GLLB-SC predicts that Hf3ZrO8 (space group P-4m2) (-2% (001) biaxial strain) (remark: doubtful) has a hole mass (harmonic mean over directions) of 1.466 m_e.

DFT-PBEsol predicts that Sr2CuPBi (space group P21/m) has a density of states within about 0.2 eV of the Fermi level of 0.592 states/eV per atom, a shear modulus (Hill average) of 14.61 GPa, a Young's modulus (Hill average) of 38.70 GPa, a Poisson's ratio (Hill average) of 0.325, a longitudinal speed of sound in a polycrystal of 3.189 km/s and a transverse speed of sound in a polycrystal of 1.625 km/s.